Calculated properties

beta-silicon nitride, As_N defect, N site, CN = 3 (Si), d_avg = 1.73 Å, M = 0 μB (q = +2), 1 μB (q = +1) | r²SCAN (remark: one charge is never the lowest (negative U); such values missed their lab check) | Franck–Condon shift dFC in charge state +2, from the geometry of charge state +1: 1.08 eV | Huang–Rhys factor on the q = +2 potential energy surface, starting from the q = +1 structure: 26 | accepting-mode phonon energy ħΩ for charge state +2, along the +2/+1 configuration coordinate: 36 meV | Franck–Condon shift dFC in charge state +1, from the geometry of charge state +2: 1.77 eV | Huang–Rhys factor on the q = +1 potential energy surface, starting from the q = +2 structure: 67 | accepting-mode phonon energy ħΩ for charge state +1, along the +2/+1 configuration coordinate: 24 meV